## rutile titanium(IV) oxide, Co on the Ti site, net spin 1 μB at charge 0 and 2 μB at charge -1, in a metastable form at charge -1
DD-r2SCAN + one-dimensional multiphonon theory with HSE06 coupling results
remark: the same atoms are lower as another defect; a lower electronic state was found; depends on the cell's size; the host also self-traps holes; other routes probably dominate; depends on where the coupling is taken; such values missed their lab check badly, and real capture can be far faster
direct multiphonon-emission cross section for valence-band hole capture at room temperature, q = -1: 1.1e-18 cm²